Computed values

Sc4Au2TlCd in P4/mmm, 1 + 1 superlattice
functional: AM05
DOS within ~0.4 eV of E$_F$: 0.928 states/eV per atom

TaNbS in P4mm, 1 + 1 superlattice
functional: rVV10
DOS within ~0.4 eV of E$_F$: 0.594 states/eV per atom
shear modulus (VRH average): 54.95 GPa
polycrystalline Young's modulus (Hill): 135.6 GPa
Hill-averaged Poisson ratio: 0.233
polycrystalline longitudinal sound velocity: 4.087 km/s
isotropic aggregate V$_S$: 2.410 km/s

NbFeNi2 in P4/mmm
functional: PBEsol
DOS within ~0.4 eV of E$_F$: 0.792 states/eV per atom
spin polarisation of the electronic states near the Fermi level: -48.46 %
maximum local spin moment: 0.893 Bohr magnetons
magnetocrystalline anisotropy per atom (positive favours an easy axis over an easy plane): 0.003 meV/atom
MAE per unit volume (positive for easy-axis anisotropy): 0.038 MJ/m³
orbital moment of the most magnetic element: 0.035 Bohr magnetons

Y2AgMg in Fm-3m
functional: PBEsol
DOS within ~0.4 eV of E$_F$: 1.082 states/eV per atom

Ti$_2$TaMoGeSi in Pm, 2 + 2 superlattice
functional: vdW-DF3-opt2
DOS within ~0.4 eV of E$_F$: 0.708 states/eV per atom

Al6N3P2As in Pm
functional: MS-PBEl
DOS within ~0.4 eV of E$_F$: 0.033 states/eV per atom

CuAuSn in I4/mmm
functional: optB88-vdW
DOS within ~0.4 eV of E$_F$: 0.311 states/eV per atom

ZrTl$_6$ in Fm$\bar{3}$m
functional: WC
DOS within ~0.4 eV of E$_F$: 0.548 states/eV per atom

ZrVPt$_4$Ga$_2$ in P$\bar{3}$m1, 2 + 2 superlattice
functional: mBEEF
DOS within ~0.4 eV of E$_F$: 0.509 states/eV per atom

FePt$_4$Pd$_3$ in I4/mmm
functional: LDA
DOS within ~0.4 eV of E$_F$: 1.798 states/eV per atom
maximum local spin moment: 0.000 Bohr magnetons
spin polarisation of the electronic states near the Fermi level: -11.39 %

ordered SrGe$_{0.25}$Si$_{0.75}$ in Pmm2
functional: HSE12s+SOC
DOS within ~0.4 eV of E$_F$: 0.306 states/eV per atom

NiPtCu$_6$ in I4mm, 1 + 1 superlattice
functional: v2-sregTM
DOS within ~0.4 eV of E$_F$: 0.410 states/eV per atom